Calculations on a (100) slab of orthorhombic Ni₃Os₂Al₆ (Immm) (no spin) with DFT-r2SCAN yield an electron work function of 4.86 eV.
Calculations on monoclinic NaMg₃SbO₆ (C2) with DFT-r2SCAN yield a calculated density of 4.35 g/cc and a cohesive energy per atom of 4.69 eV atom⁻¹.
With r2SCAN+rVV10, we obtain for rhombohedral Tl₃CaHgTa₃O₁₄ (R3̄m) a calculated density of 9.31 g/cc, a decomposition energy ΔE_d (compound minus competing phases) of 20 meV atom⁻¹ and a cohesive energy per atom of 5.59 eV atom⁻¹.
With r2SCAN+rVV10, we obtain for tetragonal In₂TeS₄ (I4/m) a V/N of 25.6 Å³ per atom.
Calculations on triclinic MgSc₈SiS₁₀ (P1̄) with DFT-r2SCAN yield a N(E_F) of 0.245 per eV per atom.
With r2SCAN+rVV10, we obtain for monoclinic GaSi₃Sb (Cc) a calculated density of 3.96 g/cc, a decomposition energy ΔE_d (compound minus competing phases) of 118 meV atom⁻¹ and a cohesive energy per atom of 4.02 eV atom⁻¹.
Calculations on monoclinic Y₂Ti₂Si₂O₁₁ (P2₁/c) with DFT-r2SCAN yield a V/N of 11.8 Å³ per atom.
With DFT-r2SCAN, we obtain for a (101) slab of tetragonal IrPt₃Si₂ (I4̄2d) an electron work function of 4.97 eV.